DFT results

Al₆MoTi in C2/m, neutral N interstitial defect, 24-atom cell, μi = μi(pure element)
functional: r2SCAN meta-GGA
formation energy: 0.2 eV

Sc₂Se₂Te, neutral missing Se atom (6-fold site) in a sheet, 35-atom cell, μi = μi(pure element)
functional: GGA-PBE
formation energy: 3.9 eV

hexagonal GeO₂, neutral missing Ge atom, in the germanium-rich limit, using a cell of 27 atoms
functional: DFT-LDA
remark: doubtful: it includes the strain energy of another functional's geometry
formation energy: 12.8 eV

La2C3 in I-43d, neutral La vacancy, 40-atom cell, La-rich
functional: PET-OMat-S (machine-learned potential)
formation energy: 2.2 eV

SiC₃ in R3m, neutral missing C atom (next to 4 C), in-plane biaxial strain of -0.75%, (0001) orientation (pseudocubic {111}), 28-atom simulation cell, Si-rich growth conditions
functional: TPSS
remark: doubtful: it includes the strain energy of another functional's geometry
formation energy: 4.3 eV

ordered AlP₀.₂₅As₀.₇₅ in Pmm2, neutral As on the P site, 32-atom cell, μi = μi(pure element)
functional: PET-OMat-S (machine-learned potential)
formation energy: 0.3 eV

AlGa₃N₃P in P3m1, neutral missing N atom (site 3 of 3), 32-atom cell, μi = μi(pure element)
functional: DFT-LDA
remark: doubtful: it includes the strain energy of another functional's geometry
formation energy: 3.7 eV

Pt₂YKP₂ in Pmm2, neutral H interstitial defect, 24-atom cell, μi = μi(pure element)
functional: GGA-PBE
formation energy: 0.3 eV